Computed values

crystal & space group & case & method & remark & formation energy [eV] \\
\hline
monoclinic SiGe & Pm, #6 & H$_{\mathrm{i}}^{×}$ defect, 32-atom supercell, Si-rich conditions & SevenNet-l3i5 (machine-learned potential) & - & 0.8 \\
tetragonal Nb$_2$W$_3$ & I4/mmm, #139 & W$_{\mathrm{Nb}}^{×}$ defect, 25-atom supercell, W-rich conditions & LAK & doubtful: it includes the strain energy of another functional's geometry & -0.2 \\
Ba2FeNbO6 & P4/mmm & neutral O vacancy (next to 1 Fe and 1 Nb), 30-atom cell, from the pure elements & DFT (PBEsol) & not the ground state & 3.9 \\
rhombohedral Ag$_2$GeWSe$_6$ & R3, #146 & W$_{\mathrm{Ag}}^{×}$ defect (site 1 of 2), relative to the pure elements, supercell of 30 atoms & rev-vdW-DF2 & doubtful: it includes the strain energy of another functional's geometry & 0.4 \\
A15 Mo$_3$Ga & Pm-3n, #223 & Mo$_{\mathrm{Ga}}^{×}$ defect, 32-atom supercell, Mo-rich conditions & MACE-MPA-0 (machine-learned potential) & - & 0.4 \\
HgFeAl4S8 & F-43m & neutral S-site vacancy (next to 3 Al and 1 Fe), 28-atom supercell, elemental reference states & DFT (PBEsol) & doubtful & 3.6 \\
orthorhombic SbSI & Pnma, #62 & S$_{\mathrm{i}}^{×}$ defect, relative to the pure elements, supercell of 24 atoms & r2SCAN+rVV10 & doubtful: it includes the strain energy of another functional's geometry & 1.6 \\
monoclinic MgV$_2$O$_6$ & C2/m, #12 & Mg$_{\mathrm{V}}^{×}$ defect, relative to the pure elements, supercell of 27 atoms & SCAN & doubtful: it includes the strain energy of another functional's geometry & 5.0 \\
Zn4TeSe2S & P-42m & neutral S-on-Se antisite, 32-atom cell, from the pure elements & DFT (PBE) & doubtful: it includes the strain energy of another functional's geometry & -0.3 \\
rhombohedral K$_4$HgP$_2$ & R-3m, #166 & V$_{\mathrm{Hg}}^{×}$ defect, relative to the pure elements, supercell of 28 atoms & PBE+D3(BJ) & doubtful: it includes the strain energy of another functional's geometry & 2.9 \\
tetragonal BaAg$_2$Se$_2$ & I4/mmm, #139 & Ag$_{\mathrm{i}}^{×}$ defect, relative to the pure elements, supercell of 25 atoms & PET-OMAD-S (machine-learned potential) & - & 1.7 \\
Pt3Ga7 & Im-3m & neutral Ga vacancy (7-fold site), 40-atom cell, Pt-rich & DFT (PBEsol) & - & 1.3 \\
Ge5Si & P63mc & neutral Ge vacancy (site 2 of 5), 36-atom cell, Ge-rich & DFT (PBE) & doubtful & 2.2 \\
diamond-cubic Ge & Fd-3m & neutral Ge interstitial, 32-atom cell, from the pure elements & DFT (PBEsol) & doubtful & 3.3 \\
monoclinic SnGe$_4$SiN$_8$ & C2/m, #12 & Si$_{\mathrm{Ge}}^{×}$ defect (6-fold site), relative to the pure elements, supercell of 28 atoms & revPBE & doubtful: it includes the strain energy of another functional's geometry & -2.3 \\
orthorhombic HfZr$_2$TiO$_8$ & Cmm2, #35 & H$_{\mathrm{i}}^{×}$ defect, relative to the pure elements, supercell of 24 atoms & DFT (PBEsol) & - & 0.8 \\
hexagonal Ta$_4$NbN$_5$ & P-6m2, #187 & H$_{\mathrm{i}}^{×}$ defect, relative to the pure elements, supercell of 40 atoms & MACE-MPA-0 (machine-learned potential) & - & 0.5 \\
triclinic LaBN$_2$ & P-1, #2 & V$_{\mathrm{B}}^{×}$ defect (site 1 of 3), relative to the pure elements, supercell of 24 atoms & DFT (PBE) & doubtful: it includes the strain energy of another functional's geometry & 5.4 \\
cuprostibite (Cu$_2$Sb) & - & N$_{\mathrm{i}}^{×}$ defect, 24-atom supercell, Sb-rich conditions & PET-OMAD-S (machine-learned potential) & - & 2.3 \\
trigonal CSi$_3$ & P3m1, #156 & V$_{\mathrm{Si}}^{×}$ defect (site 5 of 6), -0.5% biaxial (0001) strain, 32-atom supercell, Si-rich conditions & DFT (PBEsol) & doubtful & 0.0 \\
rhombohedral Ge$_3$Si$_3$N$_8$ & R-3m, #166 & V$_{\mathrm{Si}}^{×}$ defect (4-fold site), relative to the pure elements, supercell of 28 atoms & DFT (PBE) & - & 9.7 \\
trigonal HfNbS$_4$ & P-3m1, #164 & Hf$_{\mathrm{Nb}}^{×}$ defect, relative to the pure elements, supercell of 24 atoms & DFT-LDA & doubtful: it includes the strain energy of another functional's geometry & -1.6 \\
monoclinic SnGe$_4$SeTe$_4$ & Cm, #8 & V$_{\mathrm{Te}}^{×}$ defect (site 4 of 4), relative to the pure elements, supercell of 30 atoms & DFT (PBEsol) & doubtful: it includes the strain energy of another functional's geometry & 2.5 \\
cubic Ti$_4$Co$_7$Ge$_6$ & Im-3m, #229 & Co$_{\mathrm{Ti}}^{×}$ defect, relative to the pure elements, supercell of 34 atoms & DFT-LDA & - & 2.4 \\
TaNb2P3 & P-6m2 & neutral P-on-Nb antisite, 24-atom cell, from the pure elements & LAK & doubtful: it includes the strain energy of another functional's geometry & 5.3 \\
MnZn & Pm-3m & neutral Mn vacancy, 32-atom cell, Zn-rich & MACE-MPA-0 (machine-learned potential) & - & 0.6 \\
kesterite-type Cu$_2$ZnSnS$_4$ & - & V$_{\mathrm{Cu}}^{×}$ defect (site 2 of 2), relative to the pure elements, supercell of 32 atoms & r2SCAN meta-GGA & - & 0.9 \\
orthorhombic Sn$_2$GeSi$_7$ & Imm2, #44 & Ge$_{\mathrm{Si}}^{×}$ defect (site 4 of 7), relative to the pure elements, supercell of 30 atoms & DFT-LDA & doubtful: it includes the strain energy of another functional's geometry & 0.0 \\
monoclinic SnSi$_5$C$_6$ & Cm, #8 & V$_{\mathrm{C}}^{×}$ defect (site 3 of 6), relative to the pure elements, supercell of 36 atoms & DFT (PBEsol) & - & 4.1 \\
monoclinic Mg$_5$CdO$_6$ & C2/m, #12 & Cd$_{\mathrm{Mg}}^{×}$ defect (site 2 of 3), relative to the pure elements, supercell of 36 atoms & PBE+D3 & doubtful: it includes the strain energy of another functional's geometry & 3.8 \\
2H-NbSe$_2$ & P6$_3$/mmc, #194 & V$_{\mathrm{Se}}^{×}$ defect, 24-atom supercell, Nb-rich conditions & PBE+D3(BJ) & - & 1.3 \\
α-quartz GeO2 & P3221 & neutral O vacancy, 27-atom cell, Ge-rich & PET-OMat-S+D3(BJ) (machine-learned potential) & - & 0.7 \\